Calculated properties

Pt2Si in I4/mmm, in shear on (010) along [100], other stresses relaxed | r²SCAN (remark: this method missed its lab check; the crystal gives way abruptly) | ideal shear strength τ_max (first peak of true stress vs. strain): 6.64 GPa